zirconium aluminum chromium oxide (Zr₆AlCrO₂) (Amm2); DFT-PBEsol; polycrystalline longitudinal sound velocity: 6.265 km s⁻¹; shear sound speed (polycrystalline): 3.545 km s⁻¹; Debye temperature ΘD from the average sound velocity: 462.0 K
SnGe₄Si (P3m1), substitutional bismuth on the germanium site (next to 1 Si and 3 Sn), 1 in 16; DFT-r2SCAN; cell parameter a: 4.145 Å; unit-cell edge length c: 10.14 Å; average of the 4 shortest interatomic distances from the doping site: 2.780 Å; per-atom volume change ΔV/V0: 3.734 %
TaCo2Al (Fm-3m), (110) surface, 4.2 Å film; DFT (LDA) (remark: doubtful: it includes the strain energy of another functional's geometry); surface energy γ: 2.70 J m-2
(1 1 0)-oriented chalcopyrite Ga₀.₅Al₀.₅As surface (I4̄2d), 10.0 Å film; mBEEF; electron affinity χ: 4.37 eV